Computed values

When interstitial C atom at the asymmetric Σ75 interface joining (3 -4 0) and (2 -11 10) faces of fcc Rh grains, 52.2° misorientation (site no. 2 of 141 in order of increasing energy from a machine-learning potential, 0.92 solutes per nm²) is calculated with LAK + Landauer transport (remark: the same calculation in r2SCAN missed its lab check on pure metals' clean boundaries), the RA_doped − RA_clean is 0.019 fΩ m², the area-specific resistance is 0.422 fΩ m², the average electron reflection coefficient, incident from the (3 -4 0) grain is 49.9 %, the average electron reflection coefficient, incident from the (2 -11 10) grain is 49.5 % and the Landauer conductance per unit area is 1.178 ×10¹⁵ S/m². We ran HSE06-D3//r2SCAN+rVV10 on AlCl3/hydroxylated bixbyite In2O3(111), bridging OH density 3.4 nm⁻² (coverage 0.56 per nm², reacted: split into AlCl2 (on O) and Cl (on In), 1 Al-Cl bond opened) (remark: not checked against measurements; counts from the monomer, though the vapour can be largely dimers; other products may be lower) and found that its reactive adsorption energy relative to the gas-phase molecule (negative = exothermic) is -4.03 eV. We ran r2SCAN with semicore states on an In atom (bonded to 6 O at 2.09 to 2.24 Å) in amorphous InGaZnO4 of low density (5.24 g/cm³) (defect-free, quenched sample 6) (remark: such values missed their lab check, which had only other elements; a learned potential made the glass) and found that its nuclear quadrupole interaction constant C_Q(¹¹⁵In) is 138 MHz. We ran HSE06 on r2SCAN geometries on borosilicate glass with 4 B per 15 Si and one extra Mo atom (q = +1, mean over supercells) (remark: not checked against measurements; the glass is a bond-switching model) and found that its ΔE‡ for 10 Å migration from the lowest-energy site is 0.61 eV. We ran scalar-relativistic LDA on a pair of neutral Cl and Xe atoms in vacuum (b = 0 trajectory on the lowest electronic state found, as a function of relative translational energy) (remark: not checked against measurements) and found that its classical turning point at 1 eV is 2.180 angstrom, its classical turning point at 3 eV is 2.005 angstrom, its classical turning point at 10 eV is 1.736 angstrom, its classical turning point at 30 eV is 1.454 angstrom, its classical turning point at 100 eV is 1.147 angstrom and its classical turning point at 300 eV is 0.853 angstrom. When the Σ73 (830)[001] symmetric tilt grain boundary in fcc Al is calculated with r²SCAN, the shortest Al-Al contact is 2.51 angstrom. When the electron-impact fragmentation of WF5(OH) gas into the cation WF4(OH)⁺ and the atomic anion F⁻ is calculated with B2GP-PLYP-D3(BJ)//ωB97X-D3(BJ) (remark: not checked against measurements), the thermodynamic energy threshold E_thr at 0 K is 9.91 eV. When the second transition state in the aqueous oxidation of the Si-H bond of Si(OSiH3)3-H (a cluster model of silicon's native oxide) by HO2⁻ (3 further explicit waters, etchant at 1 mol/L, multistep oxidation; at this point: H-O forms, Si-H breaks, O-O breaks and H transfer) is calculated with B3LYP-D4/C-PCM, the Si–H distance to the leaving group is 1.605 angstrom and the imaginary-mode frequency νi (magnitude) is 636 cm-1. We ran HSE06 (partly with r2SCAN force constants) + T-matrix and Boltzmann transport on Sc incorporated on the Si sublattice in 3C-silicon carbide (-1 charge state, 1 × 10²⁰ defects per cm³, excluding phonon scattering by free carriers) (remark: the same calculation in r2SCAN missed its lab check on dopants that give free carriers; the defect's scattering is probably a little low; from a small supercell, whose images affect the defect strongly) and found that its average phonon-defect scattering rate at 2 THz is 0.25 ns⁻¹, its average phonon-defect scattering rate at 3 THz is 1.6 ns⁻¹, its average phonon-defect scattering rate at 4 THz is 8.9 ns⁻¹, its average phonon-defect scattering rate at 6 THz is 290 ns⁻¹, its average phonon-defect scattering rate at 8 THz is 120 ns⁻¹ and its average phonon-defect scattering rate at 12 THz is 53 ns⁻¹. When isolated Zn atom on free-standing monolayer 1H-MoS2 with one Nb-for-Mo substitution (as adsorbed, periodic sheet model with 81 atoms) is calculated with HSE06+rVV10 on r2SCAN+rVV10 geometries, the highest occupied level relative to vacuum on the atom side is -5.75 eV and the absolute LUMO level on the vacuum scale, atom side is -4.42 eV. We ran ωB97X-D3(BJ) on gaseous TiFCl⁺ (doublet, cation of: chlorofluorotitanium) and found that its net Hirshfeld charge on the Ti atom is 1.16 e, its net Hirshfeld charge on the F atom is -0.15 e, its net Hirshfeld charge on the Cl atom is -0.01 e, its Hirshfeld Nα − Nβ for the Ti atom is 1.00, its Hirshfeld Nα − Nβ for the F atom is -0.01 and its Hirshfeld Nα − Nβ for the Cl atom is 0.00. We ran r²SCAN on an In atom (with a share of the trapped electrons; neighbours O at 2.09, 2.12 and 2.24 Å; nearest metal In at 2.98 Å; 1.62 Å from the defect) at an O vacancy (charge 0; the missing O was bonded to 2 In, 1 Ga and 1 Zn; nearest metals In at 1.6 Å, In at 2.0 Å, Zn at 2.5 Å, Ga at 2.8 Å and Zn at 3.6 Å) in amorphous indium gallium zinc oxide with an atomic ratio of In:Ga:Zn = 5:1:3 (remark: not checked against measurements; a learned potential made the glass; with the core hole its sign may differ) and found that its initial-state contribution to the In 1s binding energy shift from the average over In atoms in the defect-free film is 0.14 eV and its In 1s BE shift (initial state only, same atom, defective minus pristine) is 0.28 eV. When wurtzite GaN with Mg on 25% of the cation sites and Ge on 25% of the cation sites (stress-free, one quasi-random Ga24Mg12Ge12N48 cell) is calculated with r2SCAN+rVV10, the (Z*11 + Z*22)/2 of N, mean, with axis 3 along c is -2.56 e and the mean Z*zz of N (z ∥ c) is -2.68 e. We ran binary-encounter-Bethe (BEB) theory on Hartree-Fock orbitals with an ωB97M-V threshold on gaseous SI2 (name: sulfur diiodide) (remark: not checked against measurements) and found that its total electron impact ionisation cross-section at 70 eV is 13.6 Å², its total electron impact ionisation cross-section at 100 eV is 12.4 Å², its total electron impact ionisation cross-section at 200 eV is 9.04 Å², its total electron impact ionisation cross-section at 500 eV is 4.95 Å² and its total electron impact ionisation cross-section at 1000 eV is 2.91 Å². We ran HSE06 (relaxed in HSE06) on V_O defect in amorphous Ga-Zn oxide, Ga/Zn = 2/1 (simulation cell of 168 atoms, sample ID 4, Fermi level at the conduction band bottom, energies vs. ½O2) (remark: a learned potential made the glass; not checked against measurements) and found that its formation energy at the most stable site in charge state +2 is 3.60 eV and its formation energy at the most stable site in charge state 0 is 2.86 eV. We ran r2SCAN+rVV10 on the reaction Si2H6(g) → Si2H5* + H* (dissociative adsorption) at the two atoms of one dimer (bare Si and bare Si) on clean Si(001)-(2×1) under +1.5% biaxial strain (cell cross-section 2.44 nm² parallel to the surface) and found that its Si–Si distance for the bond formed in the reaction, in the product is 2.35 angstrom and its H–Si distance for the bond formed in the reaction, in the product is 1.49 angstrom. When a suspended 1.47 nm diameter [111]-oriented nanowire of gold (#225) (periodic cell of 69 atoms, current parallel to the wire, at 300 K) is calculated with PBEsol on rescaled r2SCAN geometries (remark: not checked against measurements; the k-mesh may miscount a channel), the ballistic conductance for a Fermi level shift of -0.2 eV is 13.6 G₀, the ballistic conductance for a Fermi level shift of -0.1 eV is 13.7 G₀, the ballistic conductance for a Fermi level shift of +0.1 eV is 10.5 G₀ and the ballistic conductance for a Fermi level shift of +0.2 eV is 12.8 G₀. We ran r²SCAN on off-center Ni on Sc's site in Al3Sc (Pm-3m) (remark: not checked against measurements) and found that its formation energy relative to the most stable Ni site in the extreme Al-rich limit, where a native defect has zero formation energy is 0.00 eV, its formation energy relative to the most stable Ni site in the extreme Sc-rich limit, where a native defect has zero formation energy is 3.15 eV and its relative formation energy of Ni (most stable site = 0) at chemical potentials midway between the two limits is 1.42 eV. When Si at the Cu/TaN coincidence phase boundary, (111) plane of Cu against the Ta-terminated (0001) plane of WC-type TaN (solute coverage 1 atom per 0.66 nm², 4:3 coincidence cell, 30° rotation, TaN strained -0.6% and -0.6%) is calculated with r²SCAN (remark: not checked against measurements; an idealized interface, with no sites tried inside the TaN; the host has moments that may be an artifact; the conductor would break within itself first), the E_seg,FS (solute, bulk Cu substitutional site to Cu fracture surface, negative if bound) is -0.45 eV. We ran ωB97M-V//ωB97X-D3(BJ) on gaseous In(OSiH3) (name: (siloxo)indium) (remark: not checked against measurements) and found that its ionization energy without geometry relaxation is 9.82 eV, its adiabatic IP is 9.32 eV, its vertical electron affinity is 0.20 eV, its electron affinity (adiabatic) is 0.32 eV and its anion vertical electron detachment energy (VEDE) is 0.46 eV. When *MoO2Br2 → *MoO2Br + *Br on Mo(110) predosed with hydrogen to 5.3 atoms nm⁻² (1.12 nm² of surface per periodic cell) is calculated with harmonic transition-state theory on optB88-vdW//rev-vdW-DF2 (remark: the same calculation in rev-vdW-DF2 missed its lab check on clean surfaces' barriers; may be too fast, as any rise to the separated fragments isn't counted), the log10 of the reactive sticking coefficient at 300 °C, neglecting site blocking by the layer is 0.0. We ran harmonic transition-state theory on r2SCAN+rVV10//rev-vdW-DF2 on *CH2CH2I → *C2H4 + *I over Ir(111) (remark: the same calculation in rev-vdW-DF2 missed its lab check on barriers) and found that its log10 of the forward rate constant in s⁻¹ at 200 °C is 13.0, its log10 of the forward rate constant in s⁻¹ at 300 °C is 13.1, its log10 of the forward rate constant in s⁻¹ at 400 °C is 13.1 and its lg(k_rev/s⁻¹) at 300 °C, site-normalised, unit coverages is -0.9. When CH2C(CH)N* → CH2C(C)N* + H* on the Si-terminated (10-11) surface of hexagonal MoSi2 is calculated with rev-vdW-DF2 (remark: the surface itself rearranges; the barrier may be far too high, as the path may not begin at the reactant's lowest pose), the C–H distance in the transition state, breaking bond is 1.49 angstrom, the magnitude of the imaginary vibrational wavenumber at the saddle point, slab kept rigid is 956 cm-1, the total net Bader charge of the adsorbed species in the TS geometry is -2.72 e and the ZPVE correction to the forward barrier height is -0.14 eV. We ran HSE06 ΔSCF on r2SCAN geometries on a metal with a share of the trapped electrons at an O vacancy (charge 0) in amorphous oxide of In and Ga in the atomic ratio 1:1 (remark: not checked against measurements; a learned potential made the glass; some sites may ionize in a larger cell; some sites aren't minima in HSE06; some sites include a lasting rearrangement of the glass) and found that its average Ga 2p binding energy shift for 14 sites occupied by Ga, with respect to the Ga average in the defect-free film is -0.47 eV, its lowest Ga 2p binding energy shift among 14 Ga sites with respect to the Ga average in the defect-free film is -1.11 eV, its Ga 2p core-level binding energy shift relative to the Ga average in the defect-free film (maximum over 14 sites where the atom is Ga) is -0.18 eV, its 1σ spread of the Ga 2p core-level binding-energy shift over 14 sites where that atom is Ga is 0.28 eV, its Ga 2p XPS binding-energy shift from the element's average in the defect-free film (mean over the 11 sites 3-fold coordinated by O) is -0.44 eV and its Ga 2p XPS binding-energy shift from the element's average in the defect-free film (mean over the 3 sites 4-fold coordinated by O) is -0.59 eV.